Within rev-vdW-DF2, an ordered monolayer of the phosphonic acid C18H39O3P (R-PO(OH)2 → RPO3H* + H*, R = octadecyl, H* on a surface anion) on bare tetragonal SrTiO3(001), TiO2-ended (3.3 molecules per nm², 1 per cell) is found to have a number of gauche dihedrals in the tail chains of 0 per cell, a ⟨N<sub>bonds</sub>⟩ (molecule–surface) of 2 per molecule and an average length of the bonds between the molecule's oxygen and surface titanium of 2.00 angstrom.

An ordered monolayer of the carboxylic acid C5H10O2 (R-COOH → RCOO* + H*, R = butyl, H* on a surface anion) on unpassivated (110) face of rutile-structured SnO<sub>2</sub> (surface density 4.66 molecules per nm², 2 in each cell) was studied in rev-vdW-DF2 (remark: sensitive to the slab's thickness; not every molecule is bonded to the surface; protons moved, so the layer isn't quite the equation's product), where its number of gauche dihedrals in the tail chains equals 0 per cell, its ⟨N<sub>bonds</sub>⟩ (molecule–surface) equals 1 per molecule and its average length of the bonds between the molecule's oxygen and surface tin equals 2.17 angstrom.

Within rev-vdW-DF2, an ordered monolayer of the alkyne C20H38 (Si-H* + R-C≡CH → Si-CH=CHR*, R = octadecyl) on hydrogen-terminated silicon (110) surface with a single hydrogen atom on every outermost silicon atom (surface density 3.19 molecules per nm², 2 in each cell) is found to have a number of gauche dihedrals in the tail chains of 0 per cell, a ⟨N<sub>bonds</sub>⟩ (molecule–surface) of 1 per molecule and an average length of the bonds between the molecule's carbon and surface silicon of 1.87 angstrom.

Within rev-vdW-DF2, an ordered monolayer of the thiol C11H22S (R-SH → RS* + H*, R = undec-10-enyl, H* on a surface anion) on uncovered (10-10) surface of hexagonal wurtzite-type ZnO (surface density 2.98 molecules per nm², 1 in each cell) is found to have a number of gauche dihedrals in the tail chains of 0 per cell, a ⟨N<sub>bonds</sub>⟩ (molecule–surface) of 2 per molecule and an average length of the bonds between the molecule's sulfur and surface zinc of 2.42 angstrom.

An ordered monolayer of the silanetriol C6H7F9O3Si (O-H* + R-Si(OH)3 → O-Si(OH)2R* + H2O, R = 1H,1H,2H,2H-perfluorohexyl) on β-Si<sub>3</sub>N<sub>4</sub>(0001) (6.0 OH/nm², 6.0 NH/nm²) (surface density 2 molecules per nm², 1 in each cell) was studied in rev-vdW-DF2 (remark: the silanes aren't cross-linked), where its number of gauche dihedrals in the tail chains equals 0 per cell, its ⟨N<sub>bonds</sub>⟩ (molecule–surface) equals 1 per molecule and its distance from the adsorbed molecule's Si to the surface O it is bonded to equals 1.63 angstrom.

An ordered monolayer of the alcohol C12H26O (R-OH → RO* + ½ H2, R = dodecyl) on bare RuAl(110) (3.19 molecules per nm², 2 per cell) was studied in rev-vdW-DF2 (remark: r2SCAN+rVV10's magnetism here may be an artefact), where its number of gauche dihedrals in the tail chains equals 0 per cell, its ⟨N<sub>bonds</sub>⟩ (molecule–surface) equals 3 per molecule, its average length of the bonds between the molecule's oxygen and surface aluminum equals 1.98 angstrom and its average length of the bonds between the molecule's oxygen and surface ruthenium equals 2.44 angstrom.

An ordered monolayer of the amine C4H11N (R-NH2 → RNH2*, R = butyl) on uncovered (0001) surface of the hexagonal phase of La<sub>2</sub>O<sub>3</sub> (surface density 3.74 molecules per nm², 2 in each cell) was studied in rev-vdW-DF2, where its number of gauche dihedrals in the tail chains equals 0 per cell, its ⟨N<sub>bonds</sub>⟩ (molecule–surface) equals 1 per molecule and its average length of the bonds between the molecule's nitrogen and surface lanthanum equals 2.75 angstrom.

An ordered monolayer of the sulfonic acid C18H38O3S (R-SO3H → RSO3* + H*, R = octadecyl, H* on a surface anion) on unfunctionalized AlN(10-10) (surface density 2.59 molecules per nm², 2 in each cell) was studied in rev-vdW-DF2, where its number of gauche dihedrals in the tail chains equals 0 per cell, its ⟨N<sub>bonds</sub>⟩ (molecule–surface) equals 2 per molecule and its average length of the bonds between the molecule's oxygen and surface aluminum equals 1.88 angstrom.